When the reaction OH(surface) + HF(g) → F(surface) + H2O(g) on hydroxylated wurtzite ZnO(0001) with 5.6 bridging OH per nm², in which 3.7 OH per nm² have been swapped for F (simulation cell with a 1.08 nm² cross-section parallel to the surface) is calculated with rev-vdW-DF2//r²SCAN+rVV10 (remark: not checked against measurements; the polar slab has an unscreened field), the mean energy of reaction for building up this coverage from zero is -0.38 eV and the mean energy change of the reaction on going from 1.9 nm⁻² to this coverage is -0.30 eV. We ran RPBE//r²SCAN+rVV10 on the reaction H(g) → H(surface) on 4H-SiC(0001), with one H on each top Si atom, after adsorbing 4.1 H per nm² (0.98 nm² cell) (remark: r2SCAN+rVV10 missed its lab check on metals; a rebuilt layer, which a real surface needn't reach; on the hexagonally stacked one of this polytype's two terraces) and found that its mean energy of reaction for building up this coverage from zero is -1.90 eV. When the reaction N(surface) + 3 HCl(g) → 3 Cl(surface) + NH3(g) on Cl-substituted β-Si3N4(0001) (rearranged, initially clean, 0.7 N replaced per nm², 3 Cl per replaced N) (simulation cell with a 1.50 nm² cross-section parallel to the surface) is calculated with (RPA+rSE)@PBEsol//r²SCAN+rVV10 (remark: not checked against measurements; a rebuilt layer, which a real surface needn't reach; its edge-sharing tetrahedra may be unusually reactive), the mean energy of reaction for building up this coverage from zero is -6.12 eV. When the reaction O(g) → O(surface) on slab of Si0.5Ge0.5(100)-(2×1) with each dimer atom's dangling bond saturated by one H and a further 0.8 O atoms adsorbed per nm² (simulation cell with a 1.23 nm² cross-section parallel to the surface) is calculated with r²SCAN+rVV10 (remark: this method missed its lab check on metals; a rebuilt layer, which a real surface needn't reach; one random arrangement of the alloy), the mean energy of reaction for building up this coverage from zero is -6.46 eV. When the reaction 1/2 O2(g) → O(surface) on O adsorbed on clean Pt(111), coverage 7.5 nm⁻² (simulation cell with a 0.80 nm² cross-section parallel to the surface) is calculated with r²SCAN+rVV10 (remark: this method missed its lab check; a rebuilt layer, which a real surface needn't reach; r2SCAN+rVV10's magnetism here may be an artefact), the mean energy of reaction for building up this coverage from zero is -1.09 eV and the mean energy change of the reaction on going from 5.0 nm⁻² to this coverage is -0.83 eV. We ran HSE06//r²SCAN+rVV10 on the reaction HF(g) → HF(surface, split or whole) on restructured bare (010) surface of β-Ga2O3 following adsorption of 0.7 molecules of HF per square nanometer (simulation cell with a 1.37 nm² cross-section parallel to the surface) (remark: not checked against measurements; a rebuilt layer, which a real surface needn't reach) and found that its mean energy of reaction for building up this coverage from zero is -2.24 eV. When the reaction O(surface) + 2 HF(g) → 2 F(surface) + H2O(g) on MgO(111) (fluorinated, initial bridging F: 13.1 nm⁻², O replaced: 4.4 nm⁻², 2 F added per O removed) (simulation cell with a 0.92 nm² cross-section parallel to the surface) is calculated with RPBE//r²SCAN+rVV10 (remark: not checked against measurements; a rebuilt layer, which a real surface needn't reach), the mean energy of reaction for building up this coverage from zero is -1.65 eV and the mean energy change of the reaction on going from 3.3 nm⁻² to this coverage is -2.44 eV. When the reaction OH(surface) + HCl(g) → Cl(surface) + H2O(g) on hydroxylated monoclinic ZrO2(-111) with a bridging OH coverage of 4.5 per nm², in which 4.5 OH per nm² have been replaced by Cl (simulation cell with a 1.33 nm² cross-section parallel to the surface) is calculated with RPBE//r²SCAN+rVV10 (remark: not checked against measurements), the mean energy of reaction for building up this coverage from zero is -0.26 eV and the mean energy change of the reaction on going from 3.0 nm⁻² to this coverage is -0.02 eV. When the reaction HCl(g) → HCl(surface, split or whole) on 1.9 HCl/nm² adsorbed on hydroxylated monoclinic HfO2(001) with an initial bridging-OH coverage of 7.6 nm⁻² (simulation cell with a 1.05 nm² cross-section parallel to the surface) is calculated with HSE06//r²SCAN+rVV10 (remark: not checked against measurements), the mean energy of reaction for building up this coverage from zero is -1.39 eV and the mean energy change of the reaction on going from 0.9 nm⁻² to this coverage is -1.43 eV. When the reaction F(g) → F(surface) on F adsorbed on clean Ru(0001), coverage 1.3 nm⁻² (simulation cell with a 0.76 nm² cross-section parallel to the surface) is calculated with rev-vdW-DF2//r²SCAN+rVV10 (remark: r2SCAN+rVV10 missed its lab check), the mean energy of reaction for building up this coverage from zero is -4.28 eV. When the reaction 1/2 F2(g) → F(surface) on initially bare Ge(100), with buckled dimers (p(2×2)), after adsorbing 15.6 F per nm² (1.28 nm² cell) is calculated with r²SCAN+rVV10 (remark: this method missed its lab check on metals; a rebuilt layer, which a real surface needn't reach), the mean energy of reaction for building up this coverage from zero is -3.54 eV and the mean energy change of the reaction on going from 12.5 nm⁻² to this coverage is -3.27 eV. When the reaction 1/2 O2(g) → O(surface) on monolayer MoS2 with 8.6 O per nm² adsorbed (simulation cell with a 1.40 nm² cross-section parallel to the surface) is calculated with r²SCAN+rVV10 (remark: not checked against measurements; a rebuilt layer, which a real surface needn't reach), the mean energy of reaction for building up this coverage from zero is -1.20 eV and the mean energy change of the reaction on going from 5.7 nm⁻² to this coverage is -1.53 eV. When the reaction HF(g) → F(surface) + 1/2 H2(g) on originally adsorbate-free Si(100) with buckled dimer rows in p(2×2) order, with 3.4 F nm⁻² added by adsorption (simulation cell with a 1.18 nm² cross-section parallel to the surface) is calculated with RPBE//r²SCAN+rVV10 (remark: r2SCAN+rVV10 missed its lab check on metals), the mean energy of reaction for building up this coverage from zero is -1.68 eV. When the reaction 1/2 Cl2(g) → Cl(surface) on Cl adsorbed on clean InP(110), coverage 10.9 nm⁻² (simulation cell with a 1.47 nm² cross-section parallel to the surface) is calculated with r²SCAN+rVV10 (remark: this method missed its lab check on metals; a rebuilt layer, which a real surface needn't reach), the mean energy of reaction for building up this coverage from zero is -1.72 eV and the mean energy change of the reaction on going from 8.2 nm⁻² to this coverage is -1.47 eV. We ran RPBE//r²SCAN+rVV10 on the reaction F(g) → F(surface) on F adsorbed on clean TiN(100), coverage 8.4 nm⁻² (simulation cell with a 0.71 nm² cross-section parallel to the surface) (remark: not checked against measurements) and found that its mean energy of reaction for building up this coverage from zero is -4.81 eV. We ran rev-vdW-DF2//r²SCAN+rVV10 on the reaction NH2(surface) + HBr(g) → Br(surface) + NH3(g) on (0001)-oriented AlN with NH2 (θ = 0.75) and NH3 (θ = 0.25) on separate top Al atoms, after Br-for-NH2 substitution at an areal density of 6.0 × 10¹⁴ cm⁻² (simulation cell with a 1.00 nm² cross-section parallel to the surface) (remark: not checked against measurements; a rebuilt layer, which a real surface needn't reach; the polar slab has an unscreened field) and found that its mean energy of reaction for building up this coverage from zero is -0.61 eV and its mean energy change of the reaction on going from 3.0 nm⁻² to this coverage is -0.39 eV. When the reaction HF(g) → F(surface) + 1/2 H2(g) on Mo(110) + 0.5 ML O (2×1, 3-fold hollow) + 21.5 F(ads) per nm² (simulation cell with a 1.12 nm² cross-section parallel to the surface) is calculated with r²SCAN+rVV10 (remark: this method missed its lab check; a rebuilt layer, which a real surface needn't reach), the mean energy of reaction for building up this coverage from zero is -0.78 eV. We ran RPBE//r²SCAN+rVV10 on the reaction 1/2 F2(g) → F(surface) on F/diamond(100), coverage 23.7 F nm⁻², adsorbed on the clean 2×1 reconstruction with symmetric dimers (simulation cell with a 1.01 nm² cross-section parallel to the surface) (remark: r2SCAN+rVV10 missed its lab check on metals; a rebuilt layer, which a real surface needn't reach; r2SCAN+rVV10's magnetism here may be an artefact) and found that its mean energy of reaction for building up this coverage from zero is -2.69 eV and its mean energy change of the reaction on going from 19.8 nm⁻² to this coverage is -3.15 eV. We ran r²SCAN+rVV10 on the reaction F(g) → F(surface) on F adsorbed on clean Al(110), coverage 13.3 nm⁻² (simulation cell with a 0.90 nm² cross-section parallel to the surface) (remark: this method missed its lab check; a rebuilt layer, which a real surface needn't reach) and found that its mean energy of reaction for building up this coverage from zero is -5.68 eV. We ran rev-vdW-DF2//r²SCAN+rVV10 on the reaction O(surface) + H2S(g) → S(surface) + H2O(g) on pristine a-InGaZnO4 after substitution of S for 0.9 O/nm² (simulation cell with a 1.16 nm² cross-section parallel to the surface) (remark: not checked against measurements; one patch of a glass that a learned potential made) and found that its mean energy of reaction for building up this coverage from zero is -1.37 eV. When the reaction H2O(g) → O(surface) + H2(g) on O adsorbed on clean Cu(100), coverage 1.0 nm⁻² (simulation cell with a 1.01 nm² cross-section parallel to the surface) is calculated with RPBE//r²SCAN+rVV10 (remark: r2SCAN+rVV10 missed its lab check), the mean energy of reaction for building up this coverage from zero is 0.85 eV. We ran HSE06//r²SCAN+rVV10 on the reaction O(surface) + Br2(g) → 2 Br(surface) + 1/2 O2(g) on initially bare (110) surface of rutile TiO2 after exchanging 5.2 oxygen atoms per square nanometer for 2 bromine atoms apiece (simulation cell with a 1.15 nm² cross-section parallel to the surface) (remark: not checked against measurements; a rebuilt layer, which a real surface needn't reach; sensitive to the slab's thickness) and found that its mean energy of reaction for building up this coverage from zero is 1.34 eV. We ran RPBE//r²SCAN+rVV10 on the reaction 1/2 H2(g) → H(surface) on H adsorbed on clean Ni(110), coverage 2.9 nm⁻² (simulation cell with a 0.68 nm² cross-section parallel to the surface) (remark: r2SCAN+rVV10 missed its lab check; its electronic state is in doubt) and found that its mean energy of reaction for building up this coverage from zero is -0.20 eV and its mean energy change of the reaction on going from 1.5 nm⁻² to this coverage is -0.27 eV. When the reaction 1/2 I2(g) → I(surface) on I adsorbed on clean RuAl(110), coverage 1.0 nm⁻² (simulation cell with a 1.00 nm² cross-section parallel to the surface) is calculated with rev-vdW-DF2//r²SCAN+rVV10 (remark: r2SCAN+rVV10 missed its lab check; its electronic state is in doubt; r2SCAN+rVV10's magnetism here may be an artefact), the mean energy of reaction for building up this coverage from zero is -2.13 eV.